First-principles data

According to hybrid DFT (HSE06), Al3Cu2Ir [P-3m1] has an atomic volume of 13.3 A^3/atom. According to DD-RSH-CAM, RbBrF2 [P6_3/mmc] (under +1.5% shear between [0001] and [1-100]) has a theoretical bandgap of 8.04 eV. According to DFT (r2SCAN), SnTi3 [Pm-3m] ((001) biaxial strain, ε = +1.6%) has an electronic DOS in a window of about ±0.2 eV centered on the Fermi energy of 1.259 states/eV per atom, a mean Fermi velocity ⟨v_F⟩ of 2.074 10⁵ m/s, a strain energy E_s of 2.523 meV per atom and an average in-plane normal stress (+ tensile, − compressive) of 1.115 GPa. According to GFN1-xTB (tight binding), BeSe [P4/nmm] (uniaxial strain ε = +0.5% along [100]) has a strain energy E_s of 0.141 meV per atom and a uniaxial stress σ (positive in tension) of 0.524 GPa. At the PET-MAD-S 1.6 (machine-learned potential) level, ZrHf2Ru3 [P4/mmm] shows a bulk elastic modulus of 139 GPa. According to EAM (force field), Nb [Fddd] has an energy relative to bcc of 87.06 meV per atom. According to PBEsol+DMFT, KCoSe2 [R3m] has a largest persistent d-electron local moment in the paramagnet of 0.014 Bohr magnetons and a highest instantaneous on-site magnetic moment of the d electrons of 1.301 Bohr magnetons. At the hybrid DFT (HSE06) level, Cu5Ag [P4/mmm] (uniaxial strain ε = +0.75% along [110]) shows an atomic volume of 13.0 A^3/atom.